Calculated properties

With HSE06, we obtain for Zn_{Ga}-N_{O} in InGaZnO4 (P2/m) (Ga and Zn ordered in rows, charge +3, spin 1/2, on the O site with 1 Ga and 3 In at a mean 2.15 Å, about C1 symmetry, nucleus: Zn with 4 O at 1.88 to 2.07 Å, part of the defect, 2.74 Å from the atom with the most spin) a quadrupole coupling constant of ⁶⁷Zn of -30.3 MHz, an asymmetry parameter η of 0.46, a net spin within the atom's Voronoi cell of 0.003 electrons, an integrated s spin density inside the atomic PAW sphere of 0.001 electrons and a d contribution to the site's PAW-sphere spin magnetisation of 0.002 electrons.